{"formula": "orthorhombic ordered Mg0.5Zn0.5O", "sg": "Pmc21", "case": "substitutional Be impurity at the Mg site, ordered alloy", "xc": "DD-RSH-CAM", "distance between Be and its nearest neighbor O in the +2 charge state [Å]": 1.58, "distance of the Be atom from the lattice site, charge +2 [Å]": 0.28, "distance between Be and its nearest neighbor O in the +1 charge state [Å]": 1.60, "distance of the Be atom from the lattice site, charge +1 [Å]": 0.54, "distance between Be and its nearest neighbor O in the 0 charge state [Å]": 1.70, "distance of the Be atom from the lattice site, charge 0 [Å]": 0.03}
{"formula": "Pb2ZrTiO6", "sg": "R3m", "case": "Be on Zr's site", "xc": "HSE06", "distance between Be and its nearest neighbor O in the 0 charge state [Å]": 1.54, "distance of the Be atom from the lattice site, charge 0 [Å]": 1.06, "distance between Be and its nearest neighbor O in the -2 charge state [Å]": 1.55, "distance of the Be atom from the lattice site, charge -2 [Å]": 0.94}